First-principles data

According to AM05, Ti<sub>Hf</sub> in Al<sub>4</sub>BaHf [#216] (1 in 4) (remark: doubtful: it includes the strain energy of another functional's geometry) has a substitutional energy of 0.4 eV. According to DFT (PBE), AlGaIn2S3Se [Pm] has a hole conductivity effective mass (directional harmonic mean) of 0.519 mₑ. According to DFT-LDA, PtSnTe<sub>4</sub> [#10] has an electronic DOS in a window of about ±0.4 eV centered on the Fermi energy of 0.401 states/eV per atom. At the DFT (PBE) level, α-BiLi(1 1 0) (9.4 Å film) shows an E<sub>vac</sub> − E<sub>F</sub> of 3.8 eV.